First-principles data

formula  symmetry  system  theory  result
BaPbTi2O6  Pmc21  2 + 2 superlattice  GGA-PBEsol  density 7.090 g/cm³; mean distance to the nearest neighbour 2.033 Å; lattice constant a 3.933 Å; lattice constant b 11.25 Å; lattice constant c 5.677 Å; mean distance from Ba to its 12 nearest neighbours 2.819 Å
vanadium(IV) sulfide  -  ultrathin sheet  PBE+D3(BJ)  density of states within about 0.2 eV of the Fermi level 0.342 states/eV per atom; spin polarisation near the Fermi level -8.44 %; largest spin moment on one atom 0.868 μB